With DFT (PBE), we obtain for a neutral vacant N site (Va<sub>N</sub>) (next to 3 Al and 3 Y) in YScAlN<sub>3</sub> (space group P3m1) (24-atom host supercell, chemical potentials taken from the elemental phases) a defect formation enthalpy ΔH<sub>f</sub> of 3.1 eV.